Calculated properties

## InBi3O6 (R-3, no. 148), O self-interstitial
r2SCAN with HSE06 band edges results
remark: further charges may be stable
(0/2-) defect level above the top of the valence band: 1.04 eV
(0/2-) defect level below the bottom of the conduction band: 2.34 eV

## Cu6SnWS8 (F-43m), Mg on Cu's site
DFT-HSE06 results
remark: further charges may be stable
(+/0) defect level above the top of the valence band: 1.09 eV
donor ionization energy (+/0): 0.51 eV

## Pd3CaBa2O6 (Fmmm, no. 69), Co incorporated on the Pd sublattice, on the 8g position, fractional coordinates 0.33, 0, 0
DFT-HSE06 results
(+/0) defect level above the top of the valence band: 1.18 eV
donor ionization energy (+/0): 1.88 eV
acceptor ionization energy (0/-): 2.99 eV
(0/-) defect level below the bottom of the conduction band: 0.07 eV

## ZnCdSi2P4 (I-4, no. 82), Fe incorporated on the Zn sublattice
r2SCAN with HSE06 band edges results
(+/0) defect level above the top of the valence band: 0.43 eV
donor ionization energy (+/0): 1.71 eV
acceptor ionization energy (0/-): 1.46 eV
(0/-) defect level below the bottom of the conduction band: 0.68 eV

## Zn3HgTe4 (Pmn2_1, no. 31), missing Te atom, Wyckoff site 2a, x = 0, y = 0.16, z = 0.39
r2SCAN+rVV10 with HSE06 band edges results
remark: further charges may be stable
(2+/0) defect level above the top of the valence band: 0.18 eV
(2+/0) defect level below the bottom of the conduction band: 1.46 eV
(0/2-) defect level above the top of the valence band: 1.37 eV
(0/2-) defect level below the bottom of the conduction band: 0.27 eV

## baddeleyite-type hafnium(IV) oxide, Nb incorporated on the Hf sublattice neighboring Ba incorporated on the Hf sublattice
DFT-HSE06 results
remark: the host may rearrange around Ba_Hf–Nb_Hf(+1)
(+/-) defect level above the top of the valence band: 1.39 eV
(+/-) defect level below the bottom of the conduction band: 4.30 eV

## BaTa2O6 (P-31m), Ta vacancy
r2SCAN with HSE06 band edges results
(3+/2+) defect level above the top of the valence band: 0.25 eV
(3+/2+) defect level below the bottom of the conduction band: 5.68 eV
acceptor ionization energy (0/-): 1.96 eV
(0/-) defect level below the bottom of the conduction band: 3.97 eV
(-/2-) defect level above the top of the valence band: 2.72 eV
(-/2-) defect level below the bottom of the conduction band: 3.21 eV

## Zn4SeS3 (P-43m, no. 215), Se-on-Zn antisite defect
r2SCAN with HSE06 band edges results
(-/2-) defect level above the top of the valence band: 2.21 eV
(-/2-) defect level below the bottom of the conduction band: 0.82 eV

## YSeF (yttrium selenide fluoride) (P2_1/m, no. 11), F self-interstitial
r2SCAN with HSE06 band edges results
remark: further charges may be stable
(+/-) defect level above the top of the valence band: 0.72 eV
(+/-) defect level below the bottom of the conduction band: 2.33 eV

## Cd4OS3 (Pmn21), Cd vacancy, site 4b at 0.23 0.68 0.0
r2SCAN with HSE06 band edges results
(0/2-) defect level above the top of the valence band: 1.13 eV
(0/2-) defect level below the bottom of the conduction band: 0.64 eV

## RbGe3As3 (Pnma, no. 62), missing Ge atom, on the 4c site with fractional coordinates (0.41, 0.25, 0.74)
DFT-HSE06 results
remark: further charges may be stable
(2+/0) defect level above the top of the valence band: 0.29 eV
(2+/0) defect level below the bottom of the conduction band: 0.93 eV
acceptor ionization energy (0/-): 0.79 eV
(0/-) defect level below the bottom of the conduction band: 0.44 eV
(-/2-) defect level above the top of the valence band: 0.84 eV
(-/2-) defect level below the bottom of the conduction band: 0.38 eV

## perovskite calcium hafnium sulfide, La incorporated on the Ca sublattice
DFT-HSE06 results
(+/0) defect level above the top of the valence band: 2.34 eV
donor ionization energy (+/0): 0.00 eV

## β-gallium sesquioxide (C2/m, no. 12), Li in an interstitial position neighboring Li incorporated on the Ga sublattice
DFT-HSE06 results
remark: the host may rearrange around Li_Ga–Li_i(+2)
(2+/+) defect level above the top of the valence band: 0.66 eV
(2+/+) defect level below the bottom of the conduction band: 3.53 eV

## B1 lead monotelluride, missing Te atom
r2SCAN+rVV10 with HSE06 band edges results
remark: further charges may be stable
(2+/0) defect level above the top of the valence band: 0.68 eV
(2+/0) defect level below the bottom of the conduction band: 0.47 eV

## CdRb2CsH5 (I4/mcm, no. 140), missing H atom, on the 4c site with fractional coordinates (0, 0, 0)
DD-RSH-CAM results
remark: further charges may be stable
(+/0) defect level above the top of the valence band: 3.55 eV
donor ionization energy (+/0): 1.72 eV
acceptor ionization energy (0/-): 5.06 eV
(0/-) defect level below the bottom of the conduction band: 0.22 eV

## wurtzite-stannite CZGeS, Al incorporated on the Ge sublattice
DFT-HSE06 results
acceptor ionization energy (0/-): 0.09 eV
(0/-) defect level below the bottom of the conduction band: 1.68 eV